First-principles data

LaBiO4 (C2/c), (001) surface, 6.2 Å film by HSE12 → theoretical E_gap 2.8 eV
ordered Hf0.5Ti1.5Ga (Pmc21, orthorhombic), Ti_Ga^× (next to 1 Hf and 8 Ti), 24-atom cell by DFT-LDA → DOS within ~0.4 eV of EF 1.246 states/eV per atom
CaNa2GeCl6 (R3, rhombohedral) by HSE06 hybrid DFT → theoretical widest DOS gap near the Fermi level EF 5.048 eV, theoretical energy gap between occupied and unoccupied states 5.048 eV
Al6NbTi (010) (C2/m, monoclinic), 3.8 Å film by DFT (PBEsol) → surface energy γ 2.1 J m-2
PdCs2H2 (I4/mmm, tetragonal), Va_H^×, 25-atom cell, from the pure elements by r2SCAN+D3(BJ)-ATM → formation enthalpy 1.5 eV
Ga3PdPt2Mg3 (P31m, trigonal), Ga_Pt^×, 27-atom cell by DFT (PBEsol) → DOS within ~0.4 eV of EF 0.342 states/eV per atom
GaAuSr4 (110) (P4/mmm, tetragonal), 8.2 Å film by WC (remark: doubtful: it includes the strain energy of another functional's geometry) → surface energy γ 0.6 J m-2
ThAu2In (Fm-3m), (110) surface, 10.0 Å film by r2SCAN meta-GGA → vacuum work function 3.9 eV
Cu4RhTa (F-43m, cubic), Va_Rh^×, 24-atom cell, from the pure elements by N12 (remark: doubtful: it includes the strain energy of another functional's geometry) → formation enthalpy 3.9 eV
W3TaSe5Te3 (P3m1, trigonal), P_Se (site 1 of 5), 1 in 15 by rMS-RPBEl → DOS within ~0.4 eV of EF 0.348 states/eV per atom
Zn2RbCsP2 (11-20) (P-3m1, trigonal), 4.1 Å film by HSE06 hybrid DFT → theoretical E_gap 1.8 eV
Ru2Cr (C2/m, monoclinic) by r2SCAN meta-GGA → mean atomic volume 13 Å3/atom
Rb2GeClIBr2 (Immm) by HSE06 hybrid DFT → mean atomic volume 39 Å3/atom
InIrO4 (110) (I41md, tetragonal), 4.6 Å film by DFT (PBEsol) → theoretical direct band gap 0.220 eV
Hf3Zr2TiAg6 (Cmm2) by MS-PBEl → mean atomic volume 19 Å3/atom
Ga3PtZr4 (Pmm2, orthorhombic) by DFT (PBEsol) → length of lattice vector a 3.801 Å, b 3.883 Å, cell parameter along the c axis 10.22 Å